{"formula": "MgCd4S3Se2", "sg": "#8", "xc": "PBE", "average first-shell bond length around the Cd site [Å]": 2.794}